Computed values

When ordered GaAlSe2.5S0.5 [Cm, no. 8] is calculated with PBE (remark: doubtful: it includes the strain energy of another functional's geometry), the energy of mixing from GaAlS3 and GaAlSe3 in the Cm structure is 6.575 meV/atom.